Computed values

Formula	Functional	Remark	Result
reaction cyclo[CH(SiI3)CHCHCHCH]* → cyclo[CH(SiI2)CHCHCHCH]* + I* on Si-terminated hexagonal MoSi2(10-11)	rev-vdW-DF2	-	I-Si distance in the transition state (breaking bond) 2.70 Å; magnitude of the transition state's imaginary frequency (rigid slab) 27 cm-1; net Bader charge on the adsorbate in the transition state -1.24 e; zero-point correction to the forward barrier -0.01 eV
the reaction SiH2I2* → SiH2I* + I* on Si/Ti-terminated C54-TiSi2(131) (axes a < b < c)	rev-vdW-DF2	it probably has a faster way to split	I-Si distance in the transition state (breaking bond) 3.33 Å; magnitude of the transition state's imaginary frequency (rigid slab) 31 cm-1; net Bader charge on the adsorbate in the transition state -0.87 e; zero-point correction to the forward barrier 0.00 eV
cyclo[CH(SiI)CHCHCHCH]* → cyclo[CH(Si)CHCHCHCH]* + I* on the Si-terminated (101̄2) surface of NbSi₂	rev-vdW-DF2	-	I-Si distance in the transition state (breaking bond) 3.04 Å; magnitude of the transition state's imaginary frequency (rigid slab) 62 cm-1; net Bader charge on the adsorbate in the transition state -0.29 e; zero-point correction to the forward barrier -0.01 eV
the reaction cyclo[CH(SiI2)CHCHCHCH]* → cyclo[CH(SiI)CHCHCHCH]* + I* on Si-terminated CoSi2(111)	rev-vdW-DF2	the saddle has no imaginary mode on a rigid slab	I-Si distance in the transition state (breaking bond) 2.74 Å; net Bader charge on the adsorbate in the transition state -1.06 e; zero-point correction to the forward barrier -0.02 eV